DFT results

Crystal; Space group; observed; Method; Result
orthorhombic MnFe3B2; Fmm2; -; DFT (r2SCAN); "maximum local magnetic moment 2.63 μB; volume magnetization μ0M 2.01 T; magnitude of the spin polarization at the Fermi level 24 %; ferromagnetic stabilization energy relative to the lowest competing magnetic order 85 meV per magnetic atom"
monoclinic LuAg3Br6; P2/c; -; r2SCAN+rVV10; formation energy -1.07 eV/atom
Fe3CrO6; Cm; -; r2SCAN+U; mass density 4.79 g/cm^3
monoclinic LaCu2InO5; Pc; -; DFT (r2SCAN); total magnetic moment per atom 0.00 Bohr magnetons per atom
trigonal MgGe2Bi2; P3; -; r2SCAN+rVV10; theoretical band-gap energy 0.00 eV
orthorhombic CdBe2O3; Pca2_1; -; DFT (r2SCAN); cell volume per atom 9.0 A^3/atom
hexagonal Mg3BiAs2P; P6_3mc; -; r2SCAN+rVV10; theoretical band-gap energy 0.84 eV
triclinic Bi2CuCoO6; P-1; -; r2SCAN+U+rVV10; theoretical smallest direct band-gap energy Eg,dir 0.43 eV
tetragonal GaZrO4; I4/mcm; -; DFT (r2SCAN); theoretical band-gap energy 0.00 eV
CdFe4V2O12; R3m; -; r2SCAN+U; "maximum local magnetic moment 3.80 μB; volume magnetization μ0M 0.00 T; ferromagnetic stabilization energy relative to the lowest competing magnetic order -215 meV per magnetic atom"
Hg3(BH4)2Te2; C2; -; r2SCANh; total magnetic moment per atom 0.00 Bohr magnetons per atom
orthorhombic lithium phosphate; Pnma; density = 2.45 g/cm³ (orthorhombic (S1_2)); DFT (r2SCAN); "mass density 2.46 g/cm^3; formation energy ΔEcp relative to the most competing phases -148 meV per atom; cohesion energy 5.02 eV/atom"
BaClF5; I4/mcm; -; diffusion Monte Carlo on cohesion (with LDA's fixed nodes); diffusion Monte Carlo cohesive energy 2.90 eV/atom
monoclinic MnAlO3(OH); Pm; -; r2SCAN+rVV10; incompressibility 204 GPa
tetragonal Hf2TiVAs2; P-4m2; -; DFT (r2SCAN); "shear modulus of elasticity 67 GPa; Young's modulus E 176 GPa"
tetragonal KTl8SbTe6; I4/m; -; r2SCAN+rVV10; incompressibility 23 GPa